Simulation summary

- LuBi3O6 (space group R-3): r2SCAN meta-GGA theoretical bandgap energy 2.75 eV